Computed values

Task: estimate the r²SCAN result for Cs₂IBr₃ [Cm].
Answer: energy of formation -1.52 eV per atom

Q: What does HSE06 give for NaLa₂TlS₄ [P2/m]?
A: The energy of formation is -1.83 eV per atom.

Task: estimate the optPBE-vdW result for Nb₄SnAuC₂ [C2/m] (remark: doubtful: it includes the strain energy of another functional's geometry).
Answer: energy of formation -0.52 eV per atom

Q: What does MACE-MPA-0 (machine-learned potential) give for WMoCr [P4/nmm]?
A: The energy of formation is 0.06 eV per atom.

Task: estimate the PET-MAD-S 1.6 (machine-learned potential) result for LaScP2 [R-3m].
Answer: energy of formation -1.69 eV per atom

Q: What does LDA give for MgZrRh [P4/nmm] (remark: doubtful: it includes the strain energy of another functional's geometry)?
A: The energy of formation is -0.53 eV per atom.

Task: estimate the PBEsol result for CrAlF₆ [R-3].
Answer: energy of formation -3.07 eV per atom

Q: What does SCAN+rVV10 give for YSc₂ZrSb₂ [I4mm] (remark: doubtful: it includes the strain energy of another functional's geometry)?
A: The energy of formation is -0.82 eV per atom.

Q: What does PBEsol give for SrPtIn [Pnma]?
A: The energy of formation is -0.76 eV per atom.

Q: What does rev-vdW-DF2 give for TaNbSn₃S₇Se₃ [Cm]?
A: The energy of formation is -0.66 eV per atom.

Task: estimate the PET-OMAD-S (machine-learned potential) result for Zr₄RuRh [P4/mmm].
Answer: energy of formation -0.48 eV per atom

Q: What does optB88-vdW give for Ag₂In₂S₃Te [C2] (remark: doubtful: it includes the strain energy of another functional's geometry)?
A: The energy of formation is -0.43 eV per atom.

Q: What does HSE06 give for Fe₄Pd₃Pt₂ [Imm2] (remark: doubtful: it includes the strain energy of another functional's geometry)?
A: The energy of formation is -0.38 eV per atom.

Q: What does WC give for Zr₂Sn [I4/mmm] (remark: doubtful: it includes the strain energy of another functional's geometry)?
A: The energy of formation is -0.46 eV per atom.

Q: What does PBEsol give for Th₂Pd₂In [P4/mbm]?
A: The energy of formation is -0.79 eV per atom.

Q: What does r²SCAN give for WV₂IrO₈ [Imm2] (remark: doubtful)?
A: The energy of formation is -2.15 eV per atom.

Task: estimate the PBEsol result for SrNi₄In₂ [I4/mcm].
Answer: energy of formation -0.19 eV per atom

Q: What does HSE06 give for Sc₂RuPd [P4/mmm] (remark: doubtful: it includes the strain energy of another functional's geometry)?
A: The energy of formation is -1.00 eV per atom.

Task: estimate the PBEsol result for Ti4CrN5 [R-3m].
Answer: energy of formation -1.65 eV per atom

Task: estimate the PET-MAD-S 1.6+D3(BJ) (machine-learned potential) result for Hf2Ti2SnS10 [C2/m].
Answer: energy of formation -1.50 eV per atom

Q: What does r2SCAN+rVV10 give for Zn5Cd3S2Se4Te2 [Cm] (remark: doubtful: it includes the strain energy of another functional's geometry)?
A: The energy of formation is -0.70 eV per atom.

Q: What does r²SCAN give for HfZr2NbN4 [R-3m]?
A: The energy of formation is -1.73 eV per atom.

Task: estimate the WC result for Zr₁₂PdIn₃ [P4/mmm] (remark: doubtful: it includes the strain energy of another functional's geometry).
Answer: energy of formation -0.26 eV per atom

Q: What does MACE-MPA-0 (machine-learned potential) give for Mo2CoRh5 [Amm2]?
A: The energy of formation is -0.19 eV per atom.

Task: estimate the optB88-vdW result for CaMg₅ZnCu [Imm2] (remark: doubtful: it includes the strain energy of another functional's geometry).
Answer: energy of formation -0.13 eV per atom

Q: What does SevenNet-0 (machine-learned potential) give for Pd₄Au [Immm]?
A: The energy of formation is -0.04 eV per atom.

Q: What does HSE06 give for GaSnBi [I4mm] (remark: doubtful: it includes the strain energy of another functional's geometry)?
A: The energy of formation is 0.15 eV per atom.

Task: estimate the optPBE-vdW result for NaAlAsO4F [C2/c] (remark: doubtful: it includes the strain energy of another functional's geometry).
Answer: energy of formation -2.38 eV per atom

Q: What does MS-B86bl give for Sc₄Co₂Au [R-3m] (remark: doubtful: it includes the strain energy of another functional's geometry)?
A: The energy of formation is -0.37 eV per atom.

Task: estimate the LDA result for In₃Bi₃Se₃S₅ [P1] (remark: doubtful: it includes the strain energy of another functional's geometry).
Answer: energy of formation -0.46 eV per atom

Task: estimate the r²SCAN result for TaV3Cu2 [Amm2].
Answer: energy of formation 0.06 eV per atom

Q: What does LAK give for wolframite indium niobate (remark: doubtful: it includes the strain energy of another functional's geometry)?
A: The energy of formation is -2.55 eV per atom.